Calculations on Rb2MoBr5I [I4mm] with r2SCAN+rVV10 yield a density of electronic states g(E) within roughly 0.4 eV on either side of the Fermi level of 0.395 states/eV per atom, a spin polarization P close to the Fermi level of 96.27 % and a largest atomic spin magnetic moment of 1.690 Bohr magnetons.